According to scalar-relativistic Hartree-Fock, a pair of neutral Li and Co atoms in vacuum (lowest electronic state found, relative to the separated-atom limit) (remark: not checked against measurements) has an interaction energy (1.3 Å apart) of 6.741 eV, an interaction energy (1.4 Å apart) of 5.437 eV, an interaction energy (1.5 Å apart) of 4.495 eV, an interaction energy (1.6 Å apart) of 3.668 eV, an interaction energy (1.8 Å apart) of 2.321 eV and an interaction energy (2 Å apart) of 1.515 eV.